Simulation summary

optB88-vdW//rev-vdW-DF2 predicts that the elementary step CH3C(O)CHCHCHCH* + O* → CH3C(O)CHCHCHC* + OH* on Ru(0001) (remark: the same calculation in rev-vdW-DF2 missed its lab check; close to its periodic image, so may depend on the cell's size) has a ΔE‡ from the separately adsorbed reactants of 1.46 eV.